Within r2SCAN, the iron manganese tin nitride Fe2MnSnN [#123] is found to have a largest local spin magnetic moment μ_spin of 3.264 μB.

Within r2SCAN, a vanadium atom occupying a Ca lattice site in powellite (MoCaO4) (1 in 8) (remark: doubtful: two programs disagree under PBEsol) is found to have a largest local spin magnetic moment μ_spin of 2.251 μB.

A neutral K vacancy defect in potassium magnesium tin telluride K2MgSnTe4 [#121] (32-atom cell) was studied in PBEsol, where its largest local spin magnetic moment μ_spin equals 0.034 μB.

Within r²SCAN+rVV10, a sheet of HMnCl3 [P-1] (2 layers) (remark: not the ground state) is found to have a largest local spin magnetic moment μ_spin of 4.543 μB.

Ba3Fe3Si2TaO14 [#150] was studied in r2SCAN (remark: not the ground state), where its largest local spin magnetic moment μ_spin equals 3.875 μB.

a Ruddlesden–Popper TiPrNaO4(100) slab (3.7 Å film) was studied in PBEsol, where its largest local spin magnetic moment μ_spin equals 1.783 μB.

the gadolinium tantalum oxide GdTaO4 [#13] was studied in vdW-DF2, where its largest local spin magnetic moment μ_spin equals 6.758 μB.

Within mBEEF, an Al atom occupying a Ti lattice site in titanium tin sulfide TiSnS4 [#164] (12.5% Al) is found to have a largest local spin magnetic moment μ_spin of 0.086 μB.